First-principles data

Crystal & Symmetry & System & Method & Work function [eV] & experiment \\
\hline
NbS$_2$ & No. 194 & 2D slab, 1-layer-thick film & DFT (PBEsol) & 6.11 & - \\
(001)-oriented B20 NiSi surface & - & t$_{film}$ = 9.0 Å & DFT (PBEsol) & 4.68 & NiSi (Pnma): work function 4.84 eV \\